We ran r2SCAN+rVV10//rev-vdW-DF2 on fluorine-assisted abstraction H$_2$O* + F* → HF* + OH* on Ir(111) precovered with 13.6 F per nm² (in-plane cell area 1.03 nm²) (remark: the same calculation in rev-vdW-DF2 missed its lab check on clean surfaces' barriers; the clean surface's value is doubtful; the barrier may be too low, as DFT didn't follow the whole path) and found that its E$_{TS}$(covered) − E$_{TS}$(clean), both relative to the gas phase is -1.28 eV.

We ran r2SCAN on wurtzite-structure Al$_{0.83}$Sc$_{0.17}$N with 16.7% of its cation sites occupied by Gd (no applied stress, one SQS realization with cell contents Al$_{32}$Sc$_8$Gd$_8$N$_{48}$) (remark: not checked against measurements) and found that its a lattice parameter is 3.314 Å and its c-axis lattice parameter is 5.127 Å.

We ran r2SCAN+rVV10 on Y,Ta co-doped antipolar orthorhombic Pbca Hf$_{0.5}$Zr$_{0.5}$O$_2$ with 12.5% Y and 12.5% Ta on the cation sites (no applied stress, one SQS realization with cell contents Hf$_{12}$Zr$_{12}$Y$_4$Ta$_4$O$_{64}$) and found that its ECN(Ta) is 6.7, its mean bond distance of Ta to its bonded neighbours is 2.048 Å, its ECN(O) is 3.3 and its mean bond distance of O to its bonded neighbours is 2.135 Å.

When W(CH3C(CH2)(CH3)N) adsorbed on Si-terminated tetragonal WSi2(112) is calculated with optB88-vdW//rev-vdW-DF2 (remark: the same calculation in rev-vdW-DF2 missed its lab check), the energy of formation from W(s), CH$_4$(g), NH$_3$(g) and H$_2$(g) is 2.63 eV.

We ran r2SCAN on an O atom (bonded to 3 In; 3.37 Å from the defect) at an O vacancy holding one H (charge +1; as H on metal; the missing O was bonded to 3 In; nearest metals In at 2.0 Å, In at 2.2 Å, In at 2.3 Å, Ga at 3.2 Å and Zn at 3.6 Å) in InGaZnO$_4$ in a low-density amorphous state at 4.75 g/cm³ (remark: not checked against measurements; a learned potential made the glass; without the cell's charged background, about 0.2 eV higher per unit of positive charge; with the core hole its sign may differ) and found that its initial-state O 1s binding energy relative to the average for oxygen in the defect-free film is 0.15 eV and its initial-state oxygen 1s core-electron binding energy minus that of the same atom without the defect is 0.28 eV.

We ran ωB97M-V//ωB97X-D3(BJ) on the gas-phase dissociation TaOI2⁺ → TaI2 + O⁺ (remark: not checked against measurements; a ground state's spin is unsure) and found that its 0 K dissociation energy is 13.56 eV.

We ran PBEsol on the band of the rock of CH3 bonded to Si (the 2nd highest in wavenumber of 3 such; 2 modes per cell) at the reacting site after the step O-H* + SiMe3(NMe2) → O-SiMe3* + HNMe2 on hydroxylated α-Al2O3(0001), with 15.3 bridging OH per nm² (1.4 nm² cell) (remark: such values missed their lab check in r2SCAN+rVV10; the product may have lower forms) and found that its intensity-weighted mean harmonic frequency is 725 cm^-1.

When the reaction HCO* → CO* + H* on W(110) is calculated with harmonic transition-state theory on optB88-vdW//rev-vdW-DF2 (remark: the same calculation in rev-vdW-DF2 missed its lab check on barriers), the log10(k$_1$/s⁻¹), forward step, T = 200 °C is 4.6, the log10(k$_1$/s⁻¹), forward step, T = 300 °C is 6.2, the log10(k$_1$/s⁻¹), forward step, T = 400 °C is 7.4 and the common logarithm of the rate constant of the back reaction in s⁻¹ per site, at 300 °C and unit coverages is 4.8.

When EtI adsorbed on amorphous SiO2 with 2.1 OSiMe3 and 2.1 OH per nm² (non-dissociative adsorption, θ = 0.69 nm⁻²) is calculated with r2SCAN+rVV10 (remark: distant slab atoms move, so it may depend on the cell's size; one small patch, and a learned potential made the glass; the surface is metastable, as it has a lower form), the adsorption-induced deformation energy of the surface is 0.06 eV, the molecular deformation energy on adsorption is 0.00 eV, the interaction energy between the distorted adsorbate and distorted surface is -0.54 eV and the nonlocal dispersion component of E$_{ads}$ is -0.33 eV.

When an Al monovacancy neighboring an O dopant on a N site in AlN (charge -1, spin 1/2, about C1 symmetry, nucleus: Al with 4 N at 1.86 to 1.89 Å, 1.86 Å from the atom with the most spin) is calculated with HSE06, the e²qQ/h of ²⁷Al is 2.78 MHz, the η$_Q$ is 0.74, the integrated spin magnetization in the atom's Voronoi volume is 0.001 electrons, the integrated s spin density inside the atomic PAW sphere is -0.003 electrons, the PAW-sphere p spin population of the atom is -0.005 electrons and the d contribution to the site's PAW-sphere spin magnetisation is 0.005 electrons.

When a substrate-free layer, 1.18 nm thick, parallel to the (100) plane of cubic Pt [Fm$\bar{3}$m] (6 atomic layers thick, [001] transport direction, T = 300 K) is calculated with RPBE on rescaled PBEsol geometries (remark: not checked against measurements), the ballistic conductance per unit width at E − E$_F$ = -0.2 eV is 27.4 G₀/nm, the ballistic conductance per unit width at E − E$_F$ = -0.1 eV is 25.4 G₀/nm, the ballistic conductance per unit width at E − E$_F$ = +0.1 eV is 19.9 G₀/nm and the ballistic conductance per unit width at E − E$_F$ = +0.2 eV is 18.2 G₀/nm.

We ran r2SCAN+rVV10 on a free-standing cubic (P$\bar{4}$3m) ZrO$_2$(111) slab with 5 cation layers (in-plane lattice relaxed, with areas as cut, bare, held to its symmetry) (remark: not checked against measurements; keeps its phase only while its symmetry is held) and found that its average bond length of 3-fold coordinated O at the surface with the lower vacuum level is 2.19 Å, its average Bader charge Q$_B$ of oxygen with 3 neighbouring cations at the face where the vacuum level is lower is -1.34 e, its average bond length of 4-fold coordinated O at the surface with the lower vacuum level is 2.19 Å and its average Bader charge Q$_B$ of oxygen with 4 neighbouring cations at the face where the vacuum level is lower is -1.35 e.

When hexagonal Zr$_2$SbP [P6$_3$/mmc] (r2SCAN-relaxed structure) is calculated with LAK + Boltzmann transport with a constant relaxation time (remark: the same calculation in r2SCAN missed its lab check on Hall coefficients for a constant mean free path), the ordinary Hall coefficient R$_0$ at 295 K in a weak field parallel to a (negative for electron-like carriers) is -9.39 ×10⁻¹⁰ m³/C, the ordinary Hall resistivity per unit field ρ$_H$/B at 295 K for weak B along c (negative for electron-like conduction) is -6.40 ×10⁻¹⁰ m³/C and the orientationally averaged weak-field ordinary Hall coefficient at 295 K is -8.39 ×10⁻¹⁰ m³/C.

When orthorhombic Na$_3$B$_{20}$ [Cmmm] (r²SCAN geometry, c < a < b setting) is calculated with PBEsol + Boltzmann transport with a constant relaxation time (remark: the same calculation in r2SCAN missed its lab check on Hall coefficients for a constant mean free path; a component's sign depends on the scattering that is assumed; so anisotropic that a polycrystal's value can lie far from the mean), the ordinary Hall coefficient R$_0$ at 295 K in a weak field parallel to a (negative for electron-like carriers) is 23.1 ×10⁻¹⁰ m³/C, the ordinary R$_H$ at 295 K (H ∥ b, low-field limit, negative if electron-like) is 5.20 ×10⁻¹⁰ m³/C, the ordinary Hall resistivity per unit field ρ$_H$/B at 295 K for weak B along c (negative for electron-like conduction) is 12.2 ×10⁻¹⁰ m³/C and the orientationally averaged weak-field ordinary Hall coefficient at 295 K is 13.5 ×10⁻¹⁰ m³/C.

We ran HSE06+rVV10 on r2SCAN+rVV10 geometries on one Ru adatom on freestanding perfect 1H-WSe$_2$ monolayer with the in-plane lattice expanded by 4% biaxially (remark: not checked against measurements; a trap on the path costs more to leave) and found that its permeation barrier across the sheet, referenced to the landing site is 0.52 eV.

When the aqueous cleavage of the Si-Cl bond of Si(SiH3)3-Cl (a cluster model of silicon after a halogen's etch) by F⁻ (3 further explicit waters, etchant at 1 mol/L, associative path) is calculated with DLPNO-CCSD(T)/CBS//B3LYP-D4 plus ωB97M-V/SMD solvation (remark: this method missed its lab check; rough, as its top isn't a saddle), the ΔG‡ at 25 °C (maximum rise in G from the reactants or any prior minimum) is 43.5 kJ mol⁻¹ and the per-bond log10 TST rate (rate in s⁻¹) for 1 M etchant at T = 25 °C is 5.2.